First-principles data

HSE06-D3(BJ)//r2SCAN+rVV10 run on fluorinated m-HfO2(-111), F areal density 18.3 × 10¹⁴ cm⁻², reaction Hf(OiPr)4* → Hf vacancy + Hf(OiPr)4(g) at a top Hf atom (originally bonded to 6 F; already out on the surface, 6.3 Å from its lattice site), in a rebuilt form of the surface, 1.31 nm² cell (remark: not checked against measurements; includes a rearrangement of the surface; the surface has many rebuilt forms, and lower ones may exist; the surface is metastable, as it has a lower form) finished: desorption energy of the etch product = 4.08 eV